Computed values

According to ωB97M-V//ωB97X-D3(BJ), the gas-phase ligand exchange Ru(CH3)Cp(CO)2 + AlH3 → RuH(CH3)(CO)2 + AlH2Cp (remark: not checked against measurements) has a 298 K reaction enthalpy of 146.0 kJ mol⁻¹, a Gibbs free energy of reaction at 100 °C and 1 bar of 122.5 kJ mol⁻¹, a Gibbs free energy of reaction at 200 °C and 1 bar of 116.1 kJ mol⁻¹, a Gibbs free energy of reaction at 300 °C and 1 bar of 109.7 kJ mol⁻¹ and a Gibbs free energy of reaction at 400 °C and 1 bar of 103.2 kJ mol⁻¹.